First-principles data

rev-vdW-DF2 gives Me-amd-covered Ni/Si-terminated NiSi(111) (1.16 nm² cell, Me-amd: N,N'-dimethylacetamidinate) a work function at a coverage of 0.9 per nm² of 3.53 eV, an average Bader charge per adsorbate at a coverage of 0.9 nm⁻² of -0.88 e, a work function at a coverage of 1.7 per nm² of 2.75 eV, an average Bader charge per adsorbate at a coverage of 1.7 nm⁻² of -0.82 e, a work function at a coverage of 2.6 per nm² of 2.37 eV and an average Bader charge per adsorbate at a coverage of 2.6 nm⁻² of -0.74 e. r2SCAN+rVV10 predicts that pseudomorphic Co/Pd(110) (3 monolayers) (remark: the slab's magnetism may be an artefact; two layers have merged into one denser, buckled layer) has a work function Φ of 4.85 eV, a shortest distance between the first layer and substrate Pd atoms of 2.49 Å, a Bader partial charge per atom in the first layer of 0.28 e, an absolute Hirshfeld spin moment per atom of the top layer of 2.04 μB and a d-band centre of the outermost atomic layer, referenced to the Fermi energy of -1.99 eV. rev-vdW-DF2 gives an adlayer of tmeda on Ni-terminated δ-Ni2Si(100) (axes b < a < c) (1.57 nm² cell, tmeda: tetramethylethylenediamine) a work function at a coverage of 0.6 per nm² of 3.73 eV, an average Bader charge per adsorbate at a coverage of 0.6 nm⁻² of 0.17 e, a work function at a coverage of 1.3 per nm² of 2.93 eV, an average Bader charge per adsorbate at a coverage of 1.3 nm⁻² of 0.10 e, a work function at a coverage of 1.9 per nm² of 2.69 eV and an average Bader charge per adsorbate at a coverage of 1.9 nm⁻² of 0.04 e. rev-vdW-DF2 predicts that the (321) surface of molybdenum covered with adsorbed ethylbenzene (1.67 nm² cell, PhEt: ethylbenzene) has a work function at a coverage of 2.4 per nm² of 3.23 eV and an average Bader charge per adsorbate at a coverage of 2.4 nm⁻² of -1.34 e.